Within PBEsol + Boltzmann transport, NiSi2(111) (CaF2 structure type, Si termination) + 1 adsorbed Cl atom per surface unit of the calculation (cut with its top layer 0.78 Å above the next (Ni) layer, 151 Å² surface cell) (remark: the same calculation in r2SCAN missed its lab check on pure metals) is found to have a 1 - p (0 for a specular surface) of 0.532, a thickness-normalized surface resistivity contribution, Δρ·t per surface, thick film of 15.07 μΩ cm nm, a diffuse scattering cross-section per defect, σ_diff of 5.2 Å² and an increase in ρt over the clean surface, normalized to 1 defect per nm² of 1.47 μΩ cm nm.